{"compound": "nitrogen-doped InSb (F-43m) with a dopant concentration of 9.0×10²⁰ atoms/cm³ (6.25% of the antimony replaced)", "system": "periodically repeated neutral impurities, r2SCAN+rVV10 lattice of the pure host", "method": "r2SCAN", "remark": "not checked against measurements", "mean stress-free linear lattice strain [%]": -1.493, "fractional lattice constant change divided by dopant number density [Å3]": -16.56, "computed strain-induced band-gap shift (dopant lattice strain only) [eV]": 0.273}
{"compound": "H₃O⁺-mediated hydrolysis of the Si–O bond of Si(OH)₃-OH in water", "system": "6 added explicit waters, c(etchant) = 1 mol/L, along the associative path", "method": "PBE0-D3(BJ)/SMD//B3LYP-D4", "remark": "this method missed its lab check; probably too high, as the hydronium must stay beside the bond", "effective activation Gibbs energy at 25 °C (maximum rise above the lowest preceding minimum, reactants included) [kJ mol⁻¹]": 64.0, "lg(k/s⁻¹) per bond from Eyring theory at 25 °C and c(etchant) = 1 mol/L": 1.6}
{"compound": "SiO₂ (amorphous, 4.1 surface OH per nm²)", "system": "surface O atom (bonded to Si, and to Si of the adsorbate; 0.4 Å below the adsorbate-free surface's top heavy atom) beside the adsorbed product of the step O-SiH2(NEt2)* → O-SiH2(NHEt)* + CH2=CH2 (earlier: SiH2(NEt2)2 binds at O-H and loses NEt2 as HNEt2), adsorbed at a surface density of 0.69 × 10¹⁴ per cm²", "method": "HSE06 ΔSCF on r2SCAN+rVV10 geometries", "remark": "its lab check passed, but had no case like this; one small patch, and a learned potential made the glass; the surface is metastable, as it has a lower form; the product may have lower forms", "O 1s binding energy (referenced to the vacuum level of the adsorbate-free surface, calibrated to one measured line) [eV]": 538.07, "oxygen 1s core-electron binding energy shift (ΔCEBE) from the same level in the substrate [eV]": -0.10}
{"compound": "P42/nmc tetragonal ZrO₂, Sr on 6.25% of cation sites, compensating O vacancies on 3.12% of O sites", "system": "-2% biaxial strain relative to the polar phase's (111) plane, lowest-energy orientation for this phase, one Zr₃₀Sr₂O₆₂ SQS cell", "method": "HSE06 on r2SCAN+rVV10 geometries", "remark": "the same calculation in r2SCAN+rVV10 missed its lab check", "ΔE relative to the polar Pca2_1 film [meV per formula unit]": -25.0}